HSE06 run on 2H-tantalum(IV) selenide [P63/mmc] finished: hole mass in the heaviest direction = 3.5 m_e, hole density of states mass = 4.7 m_e, effective density of valence states at 300 K = 2.6e+20 per cm³
HSE06 run on BiIrO4 [C2/c] finished: hole mass in the heaviest direction = 2.3 m_e, hole density of states mass = 1.6 m_e, effective density of valence states at 300 K = 5.1e+19 per cm³
HSE06 + spin-orbit coupling run on ZnWN2 [P63mc] finished: hole mass in the heaviest direction = 0.51 m_e, hole density of states mass = 0.48 m_e, effective density of valence states at 300 K = 8.5e+18 per cm³
HSE06 + spin-orbit coupling run on Ag3AsSe4 [I-42m] finished: hole mass in the heaviest direction = 0.86 m_e, hole density of states mass = 1.0 m_e, effective density of valence states at 300 K = 2.7e+19 per cm³
HSE06 + spin-orbit coupling run on ZnInGeAs3 [Cm] finished: hole mass in the heaviest direction = 1.7 m_e, hole density of states mass = 0.28 m_e, effective density of valence states at 300 K = 3.8e+18 per cm³